r²SCAN+rVV10 gives Ccce AuSn4(010) on P6/mmm ScB2(10-11) a separation work of 1.74 J m-2, a shortest interatomic distance across the interface of 2.34 Å and a contact potential difference of 0.53 eV.
r²SCAN+rVV10 predicts that hexagonal VP(10-10)/orthorhombic FeAl6(001) has a separation work of 2.50 J m-2, a shortest interatomic distance across the interface of 2.23 Å and a contact potential difference of 0.68 eV.
r²SCAN+rVV10 gives cubic SrSe(100)/zinc-blende AlSb(100) a separation work of 0.72 J m-2, a shortest interatomic distance across the interface of 2.53 Å and an interface dipole of -2.11 eV.
r²SCAN+rVV10 gives trigonal HfS2(0001)/orthorhombic GeSe(100) a separation work of 0.31 J m-2, a shortest interatomic distance across the interface of 3.29 Å and an interface dipole of 0.46 eV.
r²SCAN+rVV10 gives orthorhombic CuTe(001)/cubic Fe(110) a separation work of 1.51 J m-2, a shortest interatomic distance across the interface of 2.51 Å and a contact potential difference of -0.42 eV.
r²SCAN+rVV10 gives hexagonal NbN(10-10)/rhombohedral CuAlO2(01-12) (remark: this method failed a lab check: work of separation) a separation work of 2.03 J m-2.
r²SCAN+rVV10 predicts that P42/mnm CoGa3(001) on P6/mmm NbAu2(11-20) has a separation work of 3.23 J m-2, a shortest interatomic distance across the interface of 2.51 Å and a contact potential difference of -0.43 eV.
r²SCAN+rVV10 predicts that I-42d AgInTe2(110) on P-4m2 InGaSb2(112) [zincblende (110)], fit 2 has a separation work of 0.94 J m-2, a shortest interatomic distance across the interface of 2.67 Å and an interface dipole of 0.16 eV.
r²SCAN+rVV10 gives orthorhombic LaAsTe(100)/orthorhombic Bi2GeO5(110) a separation work of 1.23 J m-2, a shortest interatomic distance across the interface of 2.38 Å and an interface dipole of -0.39 eV.
r²SCAN+rVV10 gives MoSi2-type TaNi2(112)/bcc Ra(110) a separation work of 2.36 J m-2, a shortest interatomic distance across the interface of 3.16 Å and a contact potential difference of 2.08 eV.
r²SCAN+rVV10 predicts that C15 ScNi2(100)/trigonal CaSb2O6(10-12) (remark: this method failed a lab check: work of separation) has a separation work of 4.56 J m-2.
r²SCAN+rVV10 predicts that the polar orthorhombic hafnia-type ZrO2(110)–TiAl(101) interface (remark: this method failed a lab check: a work of adhesion's change between two substrates) has an ideal work of separation (W_sep) of 1.96 J m-2, a work of adhesion (capped at twice the metal surface energy) of 1.96 J m-2 and a wetting angle θ of 92 °.
r²SCAN+rVV10 gives tetragonal AgGaSe2(101)/γ-AgI(110) a separation work of 0.40 J m-2, a shortest interatomic distance across the interface of 2.65 Å and an interface dipole of -0.49 eV.
r²SCAN+rVV10 predicts that α2-Ti3Al(0001)/rhombohedral InF3(01-12) (remark: this method failed a lab check: work of separation) has a separation work of 2.92 J m-2.
r²SCAN+rVV10 predicts that P63/mmc Ta2GaC(0001) on Cmc21 Bi2SiO5(110) (remark: this method failed a lab check: work of separation) has a separation work of 3.32 J m-2.
r²SCAN+rVV10 predicts that orthorhombic InS(101)/monoclinic V2O5(001) has a separation work of 0.33 J m-2, a shortest interatomic distance across the interface of 2.43 Å and an interface dipole of -1.52 eV.